Calculated properties

Ir self-diffusion along the coincidence interface of Ir(111) with Ti-terminated TiN(111), matched at 16:13 surface cells, rotated by 13.9°, TiN strained by 0.8% and 0.8%
functional: RPBE
remark: the same calculation in r2SCAN missed its lab check; an idealized interface
Ir self-interstitial formation energy: 4.38 eV